Simulation summary

Li2SrTiO4 (P3121)
functional: r²SCAN
splitting of the top two valence bands: 0.00 eV